- LaC$_8$ (P6/mmm): r²SCAN+rVV10 enthalpy of formation -0.14 eV atom⁻¹
- CoAlSb (F$\bar{4}$3m): PBEsol incompressibility 133 GPa